Calculations on AsClSe (#14) with r2SCAN+rVV10 yield an EFG Vzz (As) of -17.6 ×10²¹ V/m², a (Vxx − Vyy)/Vzz at the As site of 0.98, an unsigned quadrupole coupling constant (QCC) of As of 132 MHz, an As NQR frequency ν_NQR (highest line) of 76.0 MHz, an EFG Vzz (Se) of -36.2 ×10²¹ V/m² and a (Vxx − Vyy)/Vzz at the Se site of 0.47.

Calculations on CuNiSe2 (Pc) with DFT-r2SCAN yield an EFG Vzz (Cu) of 2.14 ×10²¹ V/m², a (Vxx − Vyy)/Vzz at the Cu site of 0.69, an unsigned quadrupole coupling constant (QCC) of Cu of 11.4 MHz, a Cu NQR frequency ν_NQR (highest line) of 6.14 MHz, an EFG Vzz (Ni) of -3.75 ×10²¹ V/m² and a (Vxx − Vyy)/Vzz at the Ni site of 0.27.